rev-vdW-DF2 run on Q³ α-cristobalite SiO2(101) surface (4.9 SiOH nm⁻²), band of the O-H stretch of weakly hydrogen-bonded OH bonded to Si (the higher in wavenumber of 2 such; one mode per cell) at the reacting site before the step O-HfI3* + H2O → O-HfI2(OH)* + HI (earlier: HfI4 binds at O-H and loses I as HI), 1.6 nm² supercell finished: d_avg of the bonds involved in the stretching mode = 0.974 Å